First-principles data

formula	symmetry	case	experiment	method	remark	result
Br2 Cl4 In1 Sr2 Tl1	P1	-	-	PBEsol	-	isotropic shear modulus μ (Hill approximation) 5.57 GPa; polycrystalline Young's modulus (Hill) 15.16 GPa; max. Γ phonon freq. (computed cell) 216.9 1/cm; alloy formation enthalpy from the R3 parent compounds Sr2TlInBr6 and Sr2TlInCl6 0.860 meV per atom; Poisson's ratio (Hill) 0.362; v_L (polycrystal) 2.575 km/s
Cd1 F6 K2	Fm-3m	-	-	rSCAN	doubtful: it includes the strain energy of another functional's geometry	E_f -2.1 eV per atom
Fe2 Mn1	Cmcm	(100) in-plane biaxial strain of -2.4%	-	PET-OMat-S (machine-learned potential)	-	cell volume per atom 10 Å³/atom
Br5 Fr1 K4	Immm	+2.4% [010] uniaxial strain	-	PET-MAD-S 1.6+D3(BJ) (machine-learned potential)	-	cell volume per atom 39 Å³/atom
CaYAgSe3	Cmcm	-	-	HSE06	-	ρ 5.328 g/cc; mean nearest-neighbor separation 2.711 Å; a 4.079 Å; lattice parameter b 13.49 Å; c-axis lattice parameter 10.73 Å; Ca-site bond length averaged over the 6 nearest neighbours 3.092 Å
Al2 Ga3 P6 Tl1	P3m1	-	-	PBEsol	-	lowest optical phonon frequency at Γ (imaginary shown as negative) 34.43 1/cm
Al1 Ti1 W1	Fmm2	-	-	MACE-MPA-0 (machine-learned potential)	-	isotropic shear modulus μ (Hill approximation) 60.67 GPa; polycrystalline Young's modulus (Hill) 161.5 GPa; Poisson's ratio (Hill) 0.331; v_L (polycrystal) 5.178 km/s; v_t (polycrystal) 2.600 km/s; θ_D from the mean sound velocity 344.9 K
Mg2 Pt1 Zn1	Fm-3m	-	-	rSCAN	-	electronic density of states near the Fermi level (within about 0.2 eV) 0.281 states/eV per atom; average v_F 11.53 10⁵ m/s
Al3 Rh1 Ru2	Cmmm	-	-	HSE06	-	cell volume per atom 13 Å³/atom
CdGaSn2	P4/mmm	-	-	HISS	doubtful	electronic density of states near the Fermi level (within about 0.2 eV) 0.380 states/eV per atom; average v_F 11.31 10⁵ m/s
C1 N1 Ta2 Zr2	P2/m	-	-	SG4	-	cell volume per atom 15 Å³/atom
Cr2Co	Fd-3m	-1.5% biaxial strain in the (111) plane, other dimensions held	-	PBEsol	-	strain energy per atom 9.296 meV per atom; mean in-plane normal stress in the tension-positive convention -9.298 GPa
Ca1 Ru1 S6 Sr2	I4/m	-	-	PBEsol+DMFT	-	largest screened d-shell local moment in the paramagnetic phase 0.066 Bohr magnetons; largest instantaneous d-shell magnetic moment 1.227 Bohr magnetons
magnesium hafnate (MgHfO3)	R-3	-	-	r²SCAN+D3(BJ)	doubtful: it includes the strain energy of another functional's geometry	E_f -3.5 eV per atom
As1 Ba1 Ir1 O6	P312	-	-	HSE06	-	lowest optical phonon frequency at Γ (imaginary shown as negative) 85.63 1/cm
B2 CoFe	-	(111) in-plane biaxial strain of -3%	unstrained CoFe (CuZn type, Pm-3m): saturation moment per atom = 2.35 μB (0 K, ordered state)	LDA	-	net magnetization 2.1 μ_B/atom